Computed values

reaction Ru(cod)(CO)3* → Ru(cod)(CO)2* + CO* on Ru(0001), cod: 1,5-cyclooctadiene / optB88-vdW//rev-vdW-DF2 (remark: this method puts whole depositions too far uphill; a ligand is bound by another atom than usual) / reaction energy relative to isolated adsorbed species, without coadsorbate interactions: -0.45 eV